DFT results

formula  case  theory  remark  result
HfO2:(Ba,W) in the polar Pca2₁ phase, on 3.12% and 3.12% of cation sites respectively  zero stress, single Hf30BaWO64 SQS, lowest-energy unconstrained switching path found, 32 f.u. reversed  LDA  not checked against measurements  ferroelectric switching barrier 42.2 meV per formula unit
wurtzite GaN alloyed with Zn and Ti at 8.33% and 8.33% of the cation sites, respectively  (0001) film, 0% biaxial strain, Ga40Zn4Ti4N48 SQS cell, homogeneous polarization switching via the h-BN-like structure  r2SCAN  not checked against measurements  ferroelectric switching barrier 463.1 meV per formula unit; total energy change on polarization reversal with the dopant configuration frozen 1.7 meV per formula unit; ½ΔP on switching, c-axis component 131.2 μC cm⁻²
calcium-doped wurtzite ZnO (25% of cation sites)  (0001) film, ε_xx = ε_yy = -3%, single SQS cell (Zn36Ca12O48), lowest unconstrained switching pathway found, 48 f.u. switched  r2SCAN  not checked against measurements  ferroelectric switching barrier 48.2 meV per formula unit
polar o-HfO2 with 6.25% of the cations replaced by Gd and 1.56% of the O sites left vacant as compensation  Hf30Gd2O63 SQS (one configuration), (111) film strained biaxially by -3%, collective polarization reversal, anions crossing the cation planes, Pbcm-mediated  HSE06 on r2SCAN+rVV10 geometries  not checked against measurements  ferroelectric switching barrier 161.6 meV per formula unit
polar o-Hf0.5Zr0.5O2 with 6.25% of the cations replaced by Gd and 1.56% of the O sites left vacant as compensation  Hf15Zr15Gd2O63 SQS (one configuration), (001) film strained biaxially by +2%, collective polarization reversal, anions crossing the cation planes, Pbcm-mediated  LDA  not checked against measurements  ferroelectric switching barrier 140.3 meV per formula unit; total energy change on polarization reversal with the dopant configuration frozen 4.2 meV per formula unit; ½ΔP on switching, c-axis component 67.0 μC cm⁻²
polar o-Hf0.5Zr0.5O2 with 3.12% of the cations replaced by Be and 1.56% of the O sites left vacant as compensation  (111)-oriented film at -2% epitaxial strain, biaxial, one Zr16Hf15BeO63 special quasirandom structure, uniform switching through the t-phase  LDA  not checked against measurements; the tetragonal structure is distorted  ferroelectric switching barrier 34.8 meV per formula unit; total energy change on polarization reversal with the dopant configuration frozen 17.1 meV per formula unit; ½ΔP on switching, c-axis component 47.3 μC cm⁻²
wurtzite AlN alloyed with Mg and Si at 16.7% and 16.7% of the cation sites, respectively  (0001) film, +3% biaxial strain, Al32Mg8Si8N48 SQS cell, homogeneous polarization switching via the h-BN-like structure  r2SCAN+rVV10  not checked against measurements  ferroelectric switching barrier 236.3 meV per formula unit; total energy change on polarization reversal with the dopant configuration frozen 1.2 meV per formula unit; ½ΔP on switching, c-axis component 120.4 μC cm⁻²
Hf0.5Zr0.5O2:(La,Ta) in the polar Pca2₁ phase, on 6.25% and 6.25% of cation sites respectively  (001) film, ε_xx = ε_yy = 0%, single SQS cell (Hf14Zr14La2Ta2O64), lowest unconstrained switching pathway found, 32 f.u. switched  r2SCAN+rVV10  not checked against measurements; its saddle is one of uniform reversal  ferroelectric switching barrier 31.4 meV per formula unit
polar orthorhombic (Pca21) Hf0.5Zr0.5O2 with Mg on 6.25% of the cation sites and compensating vacancies on 3.12% of the O sites  (001) film at +2% biaxial strain, one quasi-random Hf15Zr15Mg2O62 cell, uniform polarization reversal with the polar and spacer layers swapping roles  r2SCAN  not checked against measurements  ferroelectric switching barrier 28.4 meV per formula unit; total energy change on polarization reversal with the dopant configuration frozen 24.3 meV per formula unit; ½ΔP on switching, c-axis component 37.6 μC cm⁻²
Hf0.5Zr0.5O2:(Si,Ce) in the polar Pca2₁ phase, on 3.12% and 3.12% of cation sites respectively  zero stress, single Hf15Zr15SiCeO64 SQS, homogeneous polarization switching via Pbcm, O ions crossing the cation planes  r2SCAN  not checked against measurements  ferroelectric switching barrier 171.5 meV per formula unit; total energy change on polarization reversal with the dopant configuration frozen 3.7 meV per formula unit; ½ΔP on switching, c-axis component 73.9 μC cm⁻²
HfO2:(Sc,V) in the polar Pca2₁ phase, on 9.38% and 9.38% of cation sites respectively  zero stress, single Hf26Sc3V3O64 SQS, lowest-energy unconstrained switching path found, 32 f.u. reversed  r2SCAN+rVV10  not checked against measurements  ferroelectric switching barrier 26.7 meV per formula unit